1. CdSn3O4 (space group Amm2), -1% biaxial strain in the (001) plane: r²SCAN+D3(BJ) N(E) within ~0.2 eV of EF 0.038 states/eV per atom, total energy per atom referenced to zero strain 1.839 meV/atom, mean in-plane stress (negative in compression) -1.795 GPa
2. PdNiSi₂ (space group Pmn2₁): optB86b-vdW N(E) within ~0.2 eV of EF 0.300 states/eV per atom
3. Ir₅Al₄Ge (space group P4/mmm), -2% [110] uniaxial strain: DFT-HSE06 N(E) within ~0.2 eV of EF 0.183 states/eV per atom, uniaxial tensile stress (negative in compression) -6.201 GPa
4. Zr₂CoSi₂ (space group C2/m): DFT (LDA) N(E) within ~0.2 eV of EF 0.724 states/eV per atom